DFT results

free pair of neutral platinum and bismuth atoms, pair energy minus the sum of the isolated-atom energies, lowest state found
functional: scalar-relativistic PBE0
remark: not checked against measurements
interaction energy at a separation of 1 Å: 397.7 eV
interaction energy at a separation of 1.1 Å: 254.8 eV

β-Ga2O3, C on the O site (C_O), lowest-energy structure taken separately for each charge
functional: DD-r2SCAN
remark: the supercell may bias an open shell's anisotropy; not checked against measurements
formation energy shift per percent of tensile biaxial (001) strain, q = -1, at E_F = E_V: -169 meV/%
first derivative of the defect formation energy with respect to tensile strain, [100] uniaxial stress, q = -1, Fermi level pinned at the top of the valence band: -31 meV/%

the gas-phase dissociation TaO2F → TaO2 + F
functional: CCSD(T)//ωB97X-D3(BJ)
remark: not checked against measurements
0 K bond dissociation energy: 5.95 eV

hydroxylated α-Al2O3(0001) with 15.3 bridging OH/nm², reaction O-H* + SiMe3(NMe2) → O-SiMe3* + HNMe2 (first ligand exchange), periodic surface cell, 1.37 nm²
functional: ωB97M-V//r2SCAN+rVV10
remark: r2SCAN+rVV10 missed its lab check on barriers; a higher saddle may lie on the way; a lower path may exist; no saddle was found; the by-product is still bonded
energy barrier measured from the adsorbed state: 1.99 eV

hydroxylated monoclinic HfO2(-111), with 2.3 terminal OH and 2.3 bridging OH per nm², reaction O-H* + Si(nPr)Cl3 → O-Si(nPr)Cl2* + HCl (first ligand exchange), 1.31 nm² cell
functional: transition-state theory on HSE06-D3(BJ)//r2SCAN+rVV10
remark: r2SCAN+rVV10 missed its lab check on barriers; a lower path may exist
log10[k(100 °C)/s⁻¹], starting from the first state of the path: 6.2
log10[k(200 °C)/s⁻¹], starting from the first state of the path: 7.5
log10[k(300 °C)/s⁻¹], starting from the first state of the path: 8.3
log10[k(400 °C)/s⁻¹], starting from the first state of the path: 8.9

short-circuited Mo(110)/wurtzite GaN(0001)/Mo(110) capacitor, 8 cation layers thick, bcc Mo strained to match the film, abrupt interfaces, single domain
functional: PBEsol on r2SCAN+rVV10 geometries
remark: the same calculation in r2SCAN+rVV10 missed its lab check; a band edge is near the Fermi level in r2SCAN+rVV10, so carriers may spill into the film; includes any change in the interface's bonding
n-type Schottky barrier for P away from the electrode relative to P toward it: -1.06 eV

gaseous WO2(OEt)2⁺, doublet, cation of: diethoxodioxotungsten
functional: ωB97X-D3(BJ)
minimum center–ligand bond length r(W–O): 1.679 Å
longest W–O distance from the central atom to a ligand: 1.867 Å
θ_min(O–W–O): 102 deg
maximum O-W-O angle: 111 deg

free-standing (111) slab of polar orthorhombic (Pca21) ZrO2 with 5 cation layers, c is the polar axis, O adatoms bound as peroxide, 1 per 46 Å² on each surface
functional: LDA on r2SCAN+rVV10 geometries
remark: not checked against measurements; it may have no barrier to the lower form; only metastable
E_vac at the face with positive polarisation charge referenced to E_vac at the face with negative polarisation charge: -1.71 eV

the aqueous cleavage of the Si-N bond of Si(NH2)2F-NHSiH3 (a cluster model of silicon nitride) by water, no further explicit waters, etchant at 1 mol/L, associative path
functional: r2SCAN-D4/SMD//B3LYP-D4
remark: this method missed its lab check
ΔG_PC relative to isolated reactants (T = 25 °C): -28.7 kJ mol⁻¹

ordered Hf0.5Zr0.5O2 (No. 7), complex formed by the H interstitial and a vacant O site (H_i–Va_O), polar orthorhombic phase, Hf and Zr in alternate (001) planes, charge -2, spin 1/2, on the O site with 1 Hf and 2 Zr at a mean 2.11 Å, about C1 symmetry, nucleus: Hf with 7 O at 2.05 to 2.24 Å, 3.55 Å from the atom with the most spin
functional: HSE06
Voronoi spin population of the atom: 0.003 electrons
d-orbital spin population in the atom's PAW sphere: 0.002 electrons

Ruddlesden-Popper-type Ba3Hf2O7, (001) film at +2% biaxial strain, space group Cmcm, the ideal Ruddlesden-Popper cell's axes a ≤ b, single domain at 0 K and fixed strain
functional: PBEsol
remark: not checked against measurements; functionals give different space groups
large-signal out-of-plane permittivity over ±1 MV/cm: 20.8
electric-field-induced polarisation normal to the film plane at 1 MV/cm: 1.75 μC/cm2
capacitive energy density at 1 MV/cm (E ⊥ film plane): 0.88 J/cm³

C (Fd-3m), interstitial Mg, charge +2, no free-carrier scattering
functional: r2SCAN + T-matrix and Boltzmann transport
remark: this method missed its lab check on dopants that give free carriers
κ_L at 300 K with 1 × 10¹⁷ defects/cm³: 2320 W/m-K
phonon heat conductivity for 1 × 10¹⁸ defects per cubic centimetre at 300 K: 2140 W/m-K
κ_ph (T = 300 K, n_def = 1 × 10¹⁹ cm⁻³): 1370 W/m-K
lattice thermal conductivity at 300 K for a defect concentration of 1 × 10²⁰ cm⁻³: 565 W/m-K
lattice thermal conductivity κ_L (300 K, 1e21 defects/cm³): 217 W/m-K

beta-Si3N4, C interstitial (C_i), charge +3, spin 1/2, about Cs symmetry, nucleus: N with 1 C at 1.43 Å and 3 Si at 1.86 to 1.89 Å, 1.43 Å from the atom with the most spin, mean of 2 alike
functional: HSE06
p-orbital spin population in the atom's PAW sphere: 0.022 electrons

vacancy-compensated La-doped HfO2 (monoclinic, P21/c) with 6.25% La on cation sites and 1.56% vacancies on O sites, relaxed lattice parameters and positions (zero stress), one Hf30La2O63 SQS, no configurational averaging
functional: r2SCAN+rVV10
mean Bader charge on La atoms: 2.13 e
mean Bader charge on Hf atoms: 2.72 e
mean Bader charge on O atoms: -1.36 e

t-phase ZrO2 (P42/nmc) with 3.12% Zn (cation-site basis) and 1.56% compensating O vacancies (O-site basis), lattice-matched to the polar phase's (001) plane under -2% biaxial strain, own minimum-energy orientation, cation disorder from a single Zr31ZnO63 SQS
functional: r2SCAN+rVV10
mean Bader charge on Zn atoms: 1.36 e
mean Bader charge on Zr atoms: 2.69 e
mean Bader charge on O atoms: -1.35 e

H interstitial near the m-HfO2(001)/a-SiO2 interface, 1.6 Å into the amorphous SiO2 from interface 1, bonded to 1 O at charge +1, bonded to 1 Si at charge -1, Fermi level at the VBM of monoclinic HfO2, against H2 molecules
functional: r2SCAN
remark: one site in one model; not checked against measurements
defect formation energy in charge state +1: -3.18 eV

ZnInGaO4 (R3m), Er on Ga's site, in the growth that favours it most, with chemical potentials relative to the elements of -8.03 eV for Er and -3.76 eV for Ga
functional: r2SCAN with HSE06 band edges
remark: the guest's 4f shell is frozen; not checked against measurements
E_f(q = 0, E_F = E_VBM): 1.12 eV
defect formation enthalpy with the Fermi energy at midgap: 1.12 eV

SF6 adsorbed on α-cristobalite SiO2(101) with 4.9 single silanols per nm², coverage 0.61 per nm², intact
functional: r2SCAN+rVV10
shortest nonbonded distance from F of the adsorbed species to Si of the substrate surface: 3.24 Å
largest change in S-F bond length on adsorption: 0.006 Å

gaseous MoSCl2, name: dichlorosulfidomolybdenum
functional: ωB97X-D3(BJ)
charge on the Mo atom from Hirshfeld population analysis (HPA): 0.56 e
charge on the S atom from Hirshfeld population analysis (HPA): -0.15 e
Hirshfeld (stockholder) charge of each Cl atom: -0.20 e
Hirshfeld ρ_s(Mo): 1.96
Hirshfeld ρ_s(S): -0.16
Hirshfeld atomic spin population of each Cl: 0.10

free pair of neutral argon and zirconium atoms, pair energy minus the sum of the isolated-atom energies, lowest state found
functional: scalar-relativistic PBE0
remark: not checked against measurements
interaction energy at a separation of 0.6 Å: 769.7 eV
interaction energy at a separation of 0.7 Å: 481.6 eV
interaction energy at a separation of 0.8 Å: 310.4 eV
interaction energy at a separation of 0.9 Å: 201.6 eV
interaction energy at a separation of 1 Å: 132.2 eV
interaction energy at a separation of 1.1 Å: 89.06 eV

the reaction H2* → 2 H* on Mo(110) precovered with 7.1 F per nm², 1.12 nm² cell
functional: optB88-vdW//rev-vdW-DF2
remark: not checked against measurements; the layer rearranges into a higher form than its reference, and a lower one may exist
Δ_rE for separately adsorbed species: -0.76 eV

sinoite (Si2N2O), Ru_i migration, path: the lowest for long-range travel along one line, charge +1
functional: PBEsol
remark: a rival form or path lies close; the supercell may bias an open shell's anisotropy; not checked against measurements
dE_m/dε for in-plane biaxial strain, (001) plane (ε > 0 in tension): -112 meV/%
strain coefficient of the migration energy under uniaxial tension along [100]: -7 meV/%

cyclo[CH2CH2CH2CHCH] adsorbate on tetragonal MoSi2(112) with Si termination
functional: rev-vdW-DF2
nearest-neighbour C_ads–Si_surf distance: 1.91 Å
r_max(C–C), adsorbate-internal bonds: 1.56 Å

elementary step NH3* → NH2* + H* on Ru(0001) precovered with 1.3 cyclopentadienyl groups per nm², cell cross-section 1.59 nm^2
functional: rev-vdW-DF2
remark: this method missed its lab check on clean surfaces' barriers
forward barrier E_a,fwd, referenced to the adsorbed reactant: 1.17 eV
E_TS − E(separately adsorbed products): 1.45 eV

gaseous Rh(thd)(CO)2, thd: 2,2,6,6-tetramethyl-3,5-heptanedionato
functional: PBE0-D3(BJ)
Rh-O bond distance, center to ligand: 2.017 Å
Rh-C bond distance, center to ligand: 1.838 Å
IAO net atomic charge on the central rhodium atom: 0.52 e
net Bader charge on the Rh center: 0.75 e

4H-SiC, complex formed by N on the C site and B on the C site (N_C–B_C), 4H polytype, charge +1, spin 1/2, on the hexagonal site of C and the quasi-cubic site of C, about C1 symmetry, nucleus: Si with 3 C at 1.87 to 1.90 Å and 1 B at 2.00 Å, 2.0 Å from the atom with the most spin
functional: DD-PBE0 on HSE06 geometries
remark: the isotropic part lacks core polarization
Fermi-contact hyperfine coupling a for silicon-29: -22.5 MHz
²⁹Si dipolar hyperfine coupling T (A∥ = a_iso + 2T): -19.4 MHz

reaction AlH2(EtCp)* → AlH2* + (EtCp)* on Al/Ir-terminated IrAl(110)
functional: optB88-vdW//rev-vdW-DF2
remark: the same calculation in rev-vdW-DF2 missed its lab check; the path may rise further; only an estimate, as no saddle converged
transition-state energy relative to the gas-phase reactant: -3.21 eV

gaseous Ge(CF3), name: (trifluoromethyl)germanium
functional: ωB97X-D3(BJ)
Ge–C interatomic distance: 2.057 Å

gas-phase dissociative electron attachment e⁻ + Si(OH)(OEt)3 → Si(OEt)3 + OH⁻
functional: ωB97M-V//ωB97X-D3(BJ)
remark: not checked against measurements
reaction threshold energy from thermochemistry at 0 K: 4.24 eV

bare W(110) surface, bis(ethylbenzene)molybdenum adsorbed on a full inhibitor layer of (dimethylamino)trimethylsilane (bound by SiMe3(NMe2) → SiC5H14N* + ½ H2; 2.0 per nm²), less one molecule per cell,, simulation cell cross-section 1.48 nm²
functional: transition-state theory on r2SCAN+rVV10
remark: not checked against measurements; a structure isn't fully relaxed; with estimated vibrations
Arrhenius desorption activation energy of the intact molecule at 250 °C: 2.75 eV
log10 A (s⁻¹), molecular desorption, 250 °C: 19.9
common logarithm of k_des in s⁻¹ for the molecularly adsorbed species leaving intact at 150 °C: -12.9
common logarithm of k_des in s⁻¹ for the molecularly adsorbed species leaving intact at 250 °C: -6.6
common logarithm of k_des in s⁻¹ for the molecularly adsorbed species leaving intact at 350 °C: -2.4

clean TiN(100), reaction [C4H3S]* + Ru(tmm)(CO)3 → [C4H3S]Ru(tmm)(CO)2* + CO (Ru(tmm)(CO)3 = tricarbonyl(trimethylenemethane)ruthenium) at a full inhibitor layer of thiophene (bound by thiophene → C4H3S* + ½ H2; 3.9 per nm²), less one molecule per cell,, lateral cell area 1.78 nm², under 10 Pa of gas
functional: transition-state theory on optB88-vdW//r2SCAN+rVV10
remark: not checked against measurements; other bonds change too; with estimated vibrations
Arrhenius activation energy of the gaseous product's desorption step, 250 °C: 0.44 eV
log10 of the desorption rate constant of the gaseous product in s⁻¹ at 250 °C: 9.6

gas-phase dissociative electron attachment e⁻ + Si(NH2)(OMe)2 → Si(OMe)2 + NH2⁻
functional: CCSD(T)//ωB97X-D3(BJ)
remark: not checked against measurements
reaction threshold energy from thermochemistry at 0 K: 1.70 eV